{"compound": "IrNi5", "space_group": "#65", "system": "-0.75% (010) biaxial strain", "method": "BEEF-vdW", "density of electronic states g(E) within roughly 0.2 eV on either side of the Fermi level [states/eV per atom]": 1.542, "spin polarisation near the Fermi level [%]": -47.33, "maximum local spin moment [Bohr magnetons]": 0.680}